1. Hf$_3$Zr$_3$B$_3$N$_2$ (space group #8): DFT-PBEsol N(E) within ~0.4 eV of E$_F$ 0.420 states/eV per atom, ΔE$_{mix}$ vs. C2/m Zr$_6$B$_3$N$_2$ and C2/m Hf$_6$B$_3$N$_2$ 2.127 meV atom⁻¹